DFT results

1. HfCl4 adsorbed on OH-terminated amorphous InGaZnO4 (6.9 OH nm⁻²), coverage 0.86 per nm², intact: r²SCAN+rVV10 (remark: one small patch, and a learned potential made the glass; the surface is metastable, as it has a lower form; a bond of the surface opens) surface distortion energy 2.42 eV, distortion energy of the adsorbate, E_dist,ads 2.05 eV, interaction energy (E_int) of the distorted fragments, adsorbate and surface -7.46 eV, nonlocal vdW term of the adsorption energy -0.59 eV, ΔZPE of adsorption 0.02 eV, highest harmonic wavenumber of the adsorbate 330 cm^-1
2. NEt3 adsorbed on amorphous SiO2 with 4.1 Si-CH3 per nm², coverage 0.69 per nm², intact: ωB97M-V//r²SCAN+rVV10 (remark: not checked against measurements; one small patch, and a learned potential made the glass) adsorption energy (negative if bound) -0.77 eV